* NbTiSiGe3 (C2): MS0 density of states within about 0.2 eV of the Fermi level 0.323 states/eV per atom
* Ta2WMoN4 (Pmm2): DFT-HSE06 density of states within about 0.2 eV of the Fermi level 0.341 states/eV per atom
* WMn2Ga (Fm-3m): DFT (LDA) density of states within about 0.2 eV of the Fermi level 1.015 states/eV per atom, mean Fermi velocity 2.108 10⁵ m/s, spin polarisation near the Fermi level -25.23 %, largest spin moment on one atom 0.300 μB
* AgNi4 (#166), at the lattice parameters of Pd4Ag: HISS density of states within about 0.2 eV of the Fermi level 0.433 states/eV per atom, spin polarisation near the Fermi level -47.13 %, largest spin moment on one atom 1.291 μB
* Cu4CaAs2 (#166), [0001], [1-100] shear strain component = +2.25%: HISS density of states within about 0.2 eV of the Fermi level 0.086 states/eV per atom, energy relative to the unstrained cell 0.545 meV/atom, shear stress 0.521 GPa
* HfTiSSe3 (#156), at 1.5 GPa: rVV10 density of states within about 0.2 eV of the Fermi level 0.184 states/eV per atom
* AlPd2Y (#194), at 9 GPa: DFT-HSE06 density of states within about 0.2 eV of the Fermi level 0.445 states/eV per atom
* B19 PtNb, [010], [001] shear strain component = +5.4%: AM05 density of states within about 0.2 eV of the Fermi level 0.871 states/eV per atom, mean Fermi velocity 3.942 10⁵ m/s